Computed values

BaSrSn2S4 (space group #10) by r2SCAN -> mean distance between the sulfur site and the 6 closest atoms 3.030 angstrom
Mg4ZnCdS6 (space group #12) by PBEsol -> mean distance between the sulfur site and the 6 closest atoms 2.600 angstrom
YSc2In3S6 (space group C2/m) by r2SCAN -> mean distance between the sulfur site and the 6 closest atoms 2.909 angstrom
In2SnGeS4 (space group #10) by PBEsol -> mean distance between the sulfur site and the 6 closest atoms 2.785 angstrom
SrSF6 (space group #12) by PBEsol -> mean distance between the sulfur site and the 6 closest atoms 1.850 angstrom
Na2MgZrS4 (space group #10) by r2SCAN -> mean distance between the sulfur site and the 6 closest atoms 2.728 angstrom
Sr4GeSI2 (space group #10) by r2SCAN -> mean distance between the sulfur site and the 6 closest atoms 3.086 angstrom
Rb2SBr4I2 (space group #12) by r2SCAN -> mean distance between the sulfur site and the 6 closest atoms 2.589 angstrom
YLu3Sb2S2 (space group #8) by r2SCAN -> mean distance between the sulfur site and the 6 closest atoms 2.790 angstrom